At the PBE level, a (001)-oriented beta-FeB surface (5.9 Å film) shows a density of states N(E) averaged over approximately E_F ± 0.2 eV of 0.605 states/eV per atom, a spin polarisation near the Fermi level of -48.80 % and a maximum local spin moment of 1.971 μB. At the PBE level, the (11-20) surface of FePd [R-3m] (6.7 Å film) shows a density of states N(E) averaged over approximately E_F ± 0.2 eV of 0.903 states/eV per atom, a spin polarisation near the Fermi level of -62.68 % and a maximum local spin moment of 3.140 μB.